Computed values

hexagonal Ge$_2$Sb$_2$Te$_5$, uniaxial [1$\bar{1}$00] strain of +2%; r2SCAN+rVV10 (remark: doubtful: the gap is so narrow that the bands may be crossed or inverted); theoretical minimum direct band gap: 0.141 eV [experiment: unstrained Ge2Sb2Te5 (hexagonal, P-3m1): optical gap = 0.5 eV]
Ba$_3$SO$_6$, sheet; PBE0@PBE; theoretical minimum direct band gap: 5.154 eV